Computed values

[GGA-PBE] PbCaBa (No. 62): theoretical band gap = 0.24 eV
[r²SCAN+U] Re2CoBa4O12 (No. 166): theoretical band gap = 1.80 eV
[r²SCAN] arsenic (As) (No. 221): theoretical band gap = 0.00 eV; vs expt.: As (amorphous): band gap = 1.18 eV (300 K)
[HSE06] YLuF6 (No. 11): theoretical band gap = 10.16 eV
[HSE06] BeMg2P2 (No. 122): theoretical band gap = 0.63 eV
[GW (G₀W₀@r²SCAN)] LuAcS3 (Cmcm), start: r²SCAN: theoretical band gap = 2.16 eV
[DD-r²SCANH with spin-orbit coupling] barium hydride (BaH2) (No. 136): theoretical band gap = 4.19 eV
[HSE06] AuAgRbCs (No. 216): theoretical band gap = 0.00 eV
[HSE06] ZrY2CaO6 (No. 146): theoretical band gap = 6.35 eV
[r²SCAN] LiMgAlO3 (C2/m): theoretical band gap = 6.61 eV
[r²SCAN+rVV10] Na2RbBO3 (No. 59): theoretical band gap = 2.14 eV
[an optimally tuned hybrid with spin-orbit coupling] Pd2PbO6 (No. 162): theoretical band gap = 1.86 eV